monoclinic HfO2 (space group P2_1/c), defect pair of a N dopant on an O site and a Sc dopant on a Hf site, charge -1, spin 1/2, on the O site with 4 Hf at a mean 2.20 Å, about C1 symmetry, nucleus: Hf with 6 O at 2.03 to 2.29 Å and 1 N at 2.13 Å, 2.13 Å from the atom with the most spin by r2SCAN on HSE06 geometries (remark: this charge is never the stable one; the isotropic part lacks core polarization) => ¹⁷⁷Hf Fermi contact hyperfine interaction -19.1 MHz, axial part (A∥ − A_iso)/2 of the ¹⁷⁷Hf hyperfine tensor 0.86 MHz